First-principles data

With r2SCAN, we obtain for HfIr (space group P4/mmm) a volume of 17.2 A^3/atom.
With PBEsol, we obtain for In₃GaAl₂PN₅ (space group Cm) an optical reflectivity at a wavelength of 589 nm of 25.19 %, a real refractive index (589 nm) of 2.991, an extinction coefficient k at 589 nm of 0.250, a real refractive index (193 nm) of 2.154 and an extinction coefficient k at 193 nm of 1.852.
With optB88-vdW, we obtain for NbMoTe4 (space group P-3m1) (+2% biaxial strain in the (0001) plane) an average DOS within approximately ±0.4 eV of the Fermi level of 0.469 states/eV per atom.
With MACE-MPA-0 (machine-learned potential), we obtain for ZnSiPSb (space group Cc) (remark: without LO-TO splitting) a highest optical phonon frequency at Γ of 410 cm-1.